Computed values

| crystal | symmetry | system | method | remark | result |
|---|---|---|---|---|---|
| TiSnO4 | Pnc2, no. 30 | -1.6% uniaxial strain parallel to [010] | DFT-PBE | - | energy relative to the unstrained cell 1.585 meV/atom; uniaxial stress, positive in tension -2.533 GPa |
| GeSe | - | ultrathin sheet, strained -3% along both in-plane axes | DFT-PBE | without LO-TO splitting | highest zone-center phonon 217 cm-1 |
| HfZrGeO6 | P3m1, no. 156 | - | CHGNet 0.3.0 (machine-learned potential) | - | volume 11 Å³/atom |
| WMoO6 | P4/mmm, no. 123 | at a pressure of 4 GPa | DFT-r2SCAN | - | calculated band gap 0.2 eV |